## W(110) on Mg-ended KMgF3(001) (cubic perovskite structure)
r2SCAN+rVV10 with HSE06 band edges results
electron barrier: 4.30 eV

## cubic TiN(100)/monoclinic Cu2SiSe3(010) Schottky contact
r2SCAN+rVV10 with HSE06 band edges results
remark: this method failed a lab check: a barrier's change between two metals on one substrate
electron barrier: 0.824 eV
hole barrier: 0.589 eV

## monolayer SnSe on Ag(111)
r2SCAN+rVV10 with HSE06 band edges results
remark: this method failed a lab check: a barrier's change between two contacts, against spectra
electron barrier: 0.671 eV
hole barrier: 0.874 eV

## cubic TmAu(111)/hexagonal BaAgSb(0001) Schottky contact
r2SCAN+rVV10 with HSE06 band edges results
remark: this method failed a lab check: a barrier's change between two metals on one substrate; 4f levels left out
electron barrier: 0.454 eV
hole barrier: -0.0995 eV

## W(110) on ZnO(10−10) (wurtzite structure)
r2SCAN+rVV10 with HSE06 band edges results
electron barrier: -0.166 eV
experimental value: W on ZnO: Schottky barrier for electrons = 0.49 eV ((0001) face, UV ozone cleaned, air exposed; ideality factor 3.2, I-V)

## cubic Ag(111)/monoclinic Cu2GeS3(010) Schottky contact
r2SCAN+rVV10 with HSE06 band edges results
remark: this method failed a lab check: a barrier's change between two metals on one substrate
electron barrier: 0.567 eV
hole barrier: 0.663 eV

## Ag(001)/Mg2SiO4(100)
r2SCAN+rVV10 with HSE06 band edges results
electron barrier: 3.43 eV

## Pnma Co2Si(101) on P63/m Si3N4(10-10)
r2SCAN+rVV10 with HSE06 band edges results
remark: this method failed a lab check: a barrier's change between two metals on one substrate
electron barrier: 3.51 eV
hole barrier: 2.28 eV

## monoclinic MoTe2(001)/tetragonal LaOBr(001) Schottky contact
r2SCAN+rVV10 with HSE06 band edges results
remark: this method failed a lab check: a barrier's change between two metals on one substrate
electron barrier: 2.02 eV
hole barrier: 3.00 eV

## TiSi2(021) [Cmcm]/cubic Si(110) Schottky contact
r2SCAN+rVV10 with HSE06 band edges results
remark: this method failed a lab check: a barrier's change between two metals on one substrate
electron barrier: 0.408 eV
hole barrier: 0.708 eV
experimental value: TiSi2 on Si: Schottky barrier for electrons = 0.6 eV (n+ Si contact), Schottky barrier for holes = 0.51 eV (p-type)

## cubic LaSe(100)/tetragonal InGaAs2(100) [zincblende (110)] Schottky contact
r2SCAN+rVV10 with HSE06 band edges results
remark: this method failed a lab check: a barrier's change between two metals on one substrate
electron barrier: -0.114 eV
hole barrier: 0.673 eV

## cubic Nb(110)/orthorhombic InPO4(112) Schottky contact
r2SCAN+rVV10 with HSE06 band edges results
remark: this method failed a lab check: a barrier's change between two metals on one substrate
electron barrier: 0.394 eV
hole barrier: 4.13 eV